Simulation summary

r²SCAN gives a nearest-neighbor Ti_{Hf}–H_{i} pair in HfO4Zr [Pc, no. 7] (polar orthorhombic phase, alternating Hf/Zr (001) layers, charge state +1) (remark: such values missed their lab check, which had only other elements; the frozen core may make Hf's shifts 10 to 20% too large) an initial-state ΔBE(Hf 4f) vs. defect-free crystal (single atom at r = 3.1 Å from defect center) of 0.15 eV and an initial-state ΔBE(Hf 4f) vs. defect-free crystal (single atom at r = 3.2 Å from defect center) of 0.20 eV.